When Ca₂MgIrO₆ (P2₁/c, No. 14) is calculated with r2SCAN shifted to the HSE06 gap, the static index of refraction (electronic only) is 2.47, the optical permittivity ε_opt is 6.08, the refractive index at a wavelength of 589 nm is 3.21, the optical anisotropy Δn in the long-wavelength limit is 0.106, the birefringence at a wavelength of 589 nm is 0.499 and the energy at which direct absorption first reaches 1 per micrometre is 2.04 eV. When In₂TaNb₂S₆ (R32, No. 155) is calculated with r2SCAN+rVV10, the unscreened Drude ħω_p is 2.15 eV, the lowest principal unscreened plasma frequency is 0.61 eV, the lowest plasmon frequency is 19.66 eV, the absorptance averaged over the solar spectrum in the opaque limit is 64 %, the daylight transmittance of a 10 nm film is 44 % and the hyperbolic bandwidth is 0.27 eV. We ran r2SCAN+rVV10 on ordered Cs₀.₅Rb₀.₃₇₅Na₀.₁₂₅Cl (R3̄m, No. 166) and found that its conduction-band effective mass is 0.44 m_e. We ran r2SCAN+U on Na3CuFe3O8 (R-3m) and found that its theoretical energy band gap is 0.00 eV. We ran r2SCAN+rVV10 on MgMn₂Te₄ (Fd3̄m, No. 227) and found that its theoretical energy band gap is 0.00 eV. We ran r²SCAN on MgCu2Zn3 (Cmcm) and found that its D(EF) is 0.27 per eV per atom. We ran r²SCAN on ErNiGa₄ (Cmcm, No. 63) and found that its C44 is 46.1 GPa, its C55 is 71.6 GPa and its C66 is 50.9 GPa. When Mn2(PO4)F (C2/c) is calculated with r2SCAN+U, the C44 is 45.9 GPa, the C55 is 45.7 GPa, the C66 is 35.1 GPa, the C15 is -7.6 GPa, the C25 is -9.1 GPa and the C35 is 8.5 GPa. When Na₂HfS₃ (C2/m, No. 12) is calculated with r²SCAN, the DOS effective mass md* of the conduction band is 0.84 m_e, the effective density of states at the conduction band edge at room temperature is 1.9e+19 cm⁻³, the E_CB2 − E_CB1 is 0.27 eV, the hole effective mass is 0.97 m_e, the hole density-of-states effective mass is 1.5 m_e and the effective valence band density of states (300 K) is 4.7e+19 cm⁻³. When Ca₂MgGa₇ (P4̄m2, No. 115) is calculated with r²SCAN, the Ca-3d N(EF) per eV per Ca atom is 0.19, the Ga-4s N(EF) per eV per Ga atom is 0.037 and the Ga-4p N(EF) per eV per Ga atom is 0.19. When SrMg₅Si₂ (Immm, No. 71) is calculated with r²SCAN, the perceptual lightness L* is 80, the CIE 1976 a* coordinate is -2, the b* value is 0.00 and the chroma (C*ab) is 2. We ran r²SCAN on FePt (Pmma, No. 51) and found that its mean atoms-in-molecules (AIM) charge on Fe is 0.82 e and its mean atoms-in-molecules (AIM) charge on Pt is -0.82 e.